Simulation summary

Sc2Zr2Ir3 (space group R-3m) by r²SCAN -> volume 19.3 Å³/atom
monoclinic Ga2VI8 (space group C2/m, No. 12) by r²SCAN+U+rVV10 -> quadrupole coupling size (V) 1.03 MHz, highest NQR line (V) 0.220 MHz
Ti2VPt (space group P42/mmc) by r²SCAN -> sizes of spin moments (with spin-orbit coupling, V) 0.73 μB
tetragonal AgSn2GeAs4 (space group I-42m, No. 121) by r²SCAN+rVV10 -> permittivity at 633 nm (ε1) 13, permittivity at 633 nm (ε2) 11
tetragonal ScMg4Zn5 (space group P4/mmm, No. 123) by r²SCAN -> mean Bader charge (Sc) 1.37 e, mean Bader charge (Mg) 1.54 e, mean Bader charge (Zn) -1.50 e
rhombohedral Li3PtRh3O8 (space group R-3m, No. 166) by r²SCAN -> hole mass (in the ab plane) 4.7 m_e, hole mass (along c) 7.5 m_e
ThNi2Sn2 (space group P4/nmm) by r²SCAN -> reflectance (450 nm) 42 %, reflectance (550 nm) 46 %, reflectance (633 nm) 51 %, reflectance (650 nm) 52 %
orthorhombic C7H5Cl2NO2 (space group P2_12_12_1, No. 19) by r²SCAN+rVV10 -> distance to the next valence band 0.00 eV